Simulation summary

Sr$_{2}$Cu$_{2}$O$_{5}$ (Ima2)
functional: DFT (r2SCAN)
EFG tensor eigenvalue V$_{zz}$ for Sr: -4.29 ×10²¹ V/m²
EFG asymmetry (Sr): 0.40
magnitude of the Sr quadrupole coupling constant: 31.6 MHz
max. NQR freq. (Sr): 5.20 MHz

Mn$_{2}$Sb$_{2}$O$_{7}$ (Fd$\bar{3}$m)
functional: r2SCAN+U
CBM effective mass: 0.32 m₀

KGaSnS$_{4}$ (P$\bar{1}$)
functional: r2SCAN+rVV10
cell volume per atom: 27.0 Å3/atom

Li$_{3}$CeSc$_{2}$Te$_{6}$ (C2/m)
functional: r2SCAN+rVV10
CBM effective mass: 0.62 m₀